Calculations on an α-In2Se3-type monolayer of Al2Se3 in its polar form (the polar form is taken with its fourfold metal below and sixfold above, in an applied vertical field D/ε0, positive upward, atoms held fixed) with DFT (LDA) (remark: not checked against measurements) yield a calculated band gap at -2 V/nm of 1.575 eV, a calculated band gap at -1 V/nm of 1.543 eV, a calculated band gap at -0.4 V/nm of 1.523 eV, a calculated band gap at 0 V/nm of 1.510 eV, a calculated band gap at 0.4 V/nm of 1.497 eV and a calculated band gap at 1 V/nm of 1.477 eV.